DFT results

Calculations on an isolated pair of neutral La and Re atoms (lowest electronic state found, head-on collision, by centre-of-mass energy) with scalar-relativistic LDA (remark: not checked against measurements; lacks spin-orbit coupling, which matters here) yield a minimum internuclear distance at a collision energy of 1 eV of 1.742 Å, a minimum internuclear distance at a collision energy of 3 eV of 1.700 Å, a minimum internuclear distance at a collision energy of 10 eV of 1.599 Å, a minimum internuclear distance at a collision energy of 30 eV of 1.445 Å, a minimum internuclear distance at a collision energy of 100 eV of 1.225 Å and a minimum internuclear distance at a collision energy of 300 eV of 1.003 Å.